Calculated properties

intermetallic Ca2Sn3Al (Cm), in the unit cell of Ca2Ga3Al | HSE06 | calculated band gap: 0.00 eV